Calculated properties

NpCo2 (Fd-3m) was studied in DFT (PBEsol), where its theoretical band gap equals 0.0 eV.

ordered Cs2RbSb0.5P0.5 (P-6m2) (lattice fixed to that of Cs4K2SbP) was studied in PBEsol+D3(BJ), where its theoretical band gap equals 0.2 eV.

CuCdAlSe3 (Cm) (on the lattice of CuCdAlS3) was studied in GW (G0W0@HSE06), where its theoretical band gap equals 2.0 eV.

hexagonal Co2Ge (P63/mmc) was studied in r2SCAN meta-GGA, where its theoretical band gap equals 0.0 eV. As measured, Co2Ge (P63/mmc) has a band gap of 0 eV (hexagonal, metallic, no gap).